First-principles data

alpha-Ti3O5, (023) surface plane by r2SCAN meta-GGA => r²SCAN adsorption energy of CO -0.777 eV